When rhombohedral Sc₂SnSb (R3̄m, rhombohedral) is calculated with OFR2, the density of states within about 0.2 eV of the Fermi level is 0.431 states/eV per atom and the mean Fermi velocity is 5.474 10⁵ m/s.
We ran hybrid DFT (HSE06) on rhombohedral Ag₃Al (R3̄m, rhombohedral) (remark: doubtful) and found that its density of states within about 0.2 eV of the Fermi level is 0.251 states/eV per atom and its mean Fermi velocity is 9.926 10⁵ m/s.
We ran rSCAN on trigonal Au₂Se (P3̄m1, trigonal) and found that its density of states within about 0.2 eV of the Fermi level is 0.517 states/eV per atom and its mean Fermi velocity is 8.798 10⁵ m/s.
When monoclinic Cr₂Ta₂C₃ (C2/m, monoclinic) ((010) plane strained biaxially by +3%) is calculated with DFT (r2SCAN), the density of states within about 0.2 eV of the Fermi level is 0.462 states/eV per atom, the energy relative to the unstrained cell is 32.96 meV/atom and the mean in-plane stress, positive in tension is 15.45 GPa.
When AlCu (P6/mmm) (-1.2% uniaxial strain along [1-100]) is calculated with AM05, the density of states within about 0.2 eV of the Fermi level is 0.304 states/eV per atom, the energy relative to the unstrained cell is 0.832 meV/atom and the uniaxial stress, positive in tension is -1.432 GPa.
We ran hybrid DFT (HSE06) on tetragonal NbZn₂Ga (P4/mmm, tetragonal) (-2.25% strain applied along the [100] axis) and found that its density of states within about 0.2 eV of the Fermi level is 0.177 states/eV per atom, its mean Fermi velocity is 8.746 10⁵ m/s, its energy relative to the unstrained cell is 4.858 meV/atom and its uniaxial stress, positive in tension is -4.707 GPa.
When trigonal Au₂Zn₃ (P3̄m1, trigonal) is calculated with WC, the density of states within about 0.2 eV of the Fermi level is 0.310 states/eV per atom.
We ran HSE12s on tetragonal ScPt₂Cu (I4/mmm, tetragonal) and found that its density of states within about 0.2 eV of the Fermi level is 0.271 states/eV per atom and its mean Fermi velocity is 8.015 10⁵ m/s.
When η-AuSn4 (Ccce) is calculated with rVV10, the density of states within about 0.2 eV of the Fermi level is 0.452 states/eV per atom.
When tetragonal TaSi (I4₁md, tetragonal) is calculated with PBEsol+SOC, the density of states within about 0.2 eV of the Fermi level is 0.792 states/eV per atom and the mean Fermi velocity is 2.390 10⁵ m/s.
When TiNbSn2As2 (P4mm) is calculated with BEEF-vdW, the density of states within about 0.2 eV of the Fermi level is 0.373 states/eV per atom.
We ran HISS on cubic La₃AlO (Pm3̄m, cubic) (with the lattice vectors of La₃SnO) (remark: doubtful) and found that its density of states within about 0.2 eV of the Fermi level is 0.397 states/eV per atom.